Computed values

1. the gas-phase silylation ZrF4 + Si2H6 → Zr(SiH3)F3 + SiH3F: ωB97X-D3(BJ) ΔS_rxn at 298 K and 1 bar 20.3 J/(mol K), ΣZPE(products) − ΣZPE(reactants) 0.6 kJ mol⁻¹